Computed values

NbRuCo$_4$ (F$\bar{4}$3m, cubic), (111)-plane biaxial strain: +1.5% by TM => density of states within about 0.2 eV of the Fermi level 1.070 states/eV per atom, spin polarisation near the Fermi level -45.51 %, largest spin moment on one atom 1.603 μB
VMo$_2$ (I4/mmm, tetragonal) by MS0 => density of states within about 0.2 eV of the Fermi level 0.502 states/eV per atom, mean Fermi velocity 6.828 10⁵ m/s
SnPt$_2$S$_2$Se$_4$ (P3m1, trigonal), ε_[1$\bar{1}$00] = +2.4%, uniaxial by HSE06+D3(BJ) => density of states within about 0.2 eV of the Fermi level 0.050 states/eV per atom
Hf$_2$CAs (P6$_3$/mmc, hexagonal), (0001)-plane biaxial strain: -1% by HSE06 => density of states within about 0.2 eV of the Fermi level 0.389 states/eV per atom, energy relative to the unstrained cell 3.285 meV/atom, mean in-plane stress, positive in tension -3.373 GPa
MoAg (R$\bar{3}$m, rhombohedral) by N12 => density of states within about 0.2 eV of the Fermi level 0.773 states/eV per atom, mean Fermi velocity 5.828 10⁵ m/s
BaZn2Si (R3m) by r2SCAN => density of states within about 0.2 eV of the Fermi level 0.439 states/eV per atom, mean Fermi velocity 4.065 10⁵ m/s
Al4NSb3 (Amm2), at 4 GPa by LDA => density of states within about 0.2 eV of the Fermi level 0.213 states/eV per atom
NbSnS$_2$Se$_2$ (C2/m, monoclinic), [010]–[001] shear strain: +4.5% by LDA => density of states within about 0.2 eV of the Fermi level 0.422 states/eV per atom
ordered Cd$_{0.4}$Hg$_{0.6}$S$_{0.6}$Se$_{0.4}$ (R$\bar{3}$m, rhombohedral), lattice parameters set to Cd$_2$Pb$_3$S$_3$Se$_2$ values by PBEsol => density of states within about 0.2 eV of the Fermi level 0.449 states/eV per atom
Nb$_3$Mo$_2$Cu (P4/mmm, tetragonal) by rev-vdW-DF2 => density of states within about 0.2 eV of the Fermi level 0.855 states/eV per atom
HfNb2P (Cmcm) by PBEsol => density of states within about 0.2 eV of the Fermi level 0.456 states/eV per atom
Sr$_2$Au$_3$AlGe$_4$ (P$\bar{4}$m2, tetragonal), ε_[001] = +0.8%, uniaxial by LAK => density of states within about 0.2 eV of the Fermi level 0.282 states/eV per atom
Zr$_2$CoGe (P2$_1$/m, monoclinic) by vdW-DF-C09 => density of states within about 0.2 eV of the Fermi level 0.964 states/eV per atom
BaZnSb2 (P4/nmm), +0.8% biaxial strain in the (001) plane by rev-vdW-DF2 => density of states within about 0.2 eV of the Fermi level 0.162 states/eV per atom, energy relative to the unstrained cell 1.005 meV/atom, mean in-plane stress, positive in tension 0.627 GPa
Co$_2$NiCu$_2$Al$_5$ (Cm, monoclinic), lattice parameters set to Ru$_2$NiCu$_2$Al$_5$ values by r²SCAN+rVV10 => density of states within about 0.2 eV of the Fermi level 0.480 states/eV per atom
CoPtV2Si4 (Pm) by r2SCAN (remark: doubtful: it relaxed to a cell whose proportions differ from the given one's by over 8%) => density of states within about 0.2 eV of the Fermi level 0.397 states/eV per atom, spin polarisation near the Fermi level 18.95 %, largest spin moment on one atom 0.819 μB